r2SCAN molecular dynamics run on reconstructed bare monoclinic HfO₂(001) with 2.8 nm⁻² of O sites then each taken by 2 Cl, recoil ejection of HfCl2 from the surface, single trajectory, E_recoil = 11.56 eV, HfCl₂ with its bridging ligands kicked collectively along the outward normal, 3 Hf–O + 2 Cl–Hf bonds to the surface, Hf depth 2.27 Å below the top atom, cell area 1.06 nm², 0 K, leaving fragment = kicked atoms + ligands still attached − any lost (remark: may be off, as the trajectory didn't conserve energy well) finished: magnetic moment within the departing fragment's atomic spheres (at 20.04 fs) = 0.00 μB, magnetic moment within the departing fragment's atomic spheres (at 38.04 fs) = 0.00 μB, magnetic moment within the departing fragment's atomic spheres (at 62.04 fs) = 0.00 μB, magnetic moment within the departing fragment's atomic spheres (at 92.04 fs) = 0.00 μB, magnetic moment within the departing fragment's atomic spheres (at 131.04 fs) = 0.00 μB, magnetic moment within the departing fragment's atomic spheres (at 182.04 fs) = 0.00 μB
r2SCAN molecular dynamics run on Br-modified Al(111) (4.8 Br nm⁻² added to the bare surface), recoil ejection of Br from the surface, kick along the outward normal to the Br atom, which has 1 Br-Al bond to the surface and is outermost, 0.83 nm² cell at 0 K, one trajectory after a recoil of 3.912 eV, the departing fragment being the kicked atoms with any ligands that hung on them, less any that have broken away finished: magnetic moment within the departing fragment's atomic spheres (at 16.99 fs) = 0.00 μB, magnetic moment within the departing fragment's atomic spheres (at 36.05 fs) = 0.00 μB, magnetic moment within the departing fragment's atomic spheres (at 57.65 fs) = 0.00 μB, magnetic moment within the departing fragment's atomic spheres (at 81.03 fs) = 0.00 μB, magnetic moment within the departing fragment's atomic spheres (at 108.3 fs) = 0.06 μB, magnetic moment within the departing fragment's atomic spheres (at 143.36 fs) = 0.08 μB